Task: estimate the r2SCAN molecular dynamics result for the recoil ejection of Cu from the surface of adsorbate-free Cu(100) (kick 25° from the outward normal at a random open azimuth to the Cu atom, which has 8 Cu-Cu bonds to the surface and is outermost, 1.01 nm² cell at 0 K, one trajectory after a recoil of 6.872 eV) (remark: may be off, as the trajectory didn't conserve energy well).
Answer: magnetic moment within the Cu's atomic spheres (at 12.98 fs) 0.00 μB, magnetic moment within the Cu's atomic spheres (at 25.57 fs) 0.00 μB, magnetic moment within the Cu's atomic spheres (at 38.93 fs) 0.00 μB, magnetic moment within the Cu's atomic spheres (at 55.57 fs) 0.00 μB, magnetic moment within the Cu's atomic spheres (at 73.52 fs) 0.00 μB and magnetic moment within the Cu's atomic spheres (at 92.99 fs) 0.00 μB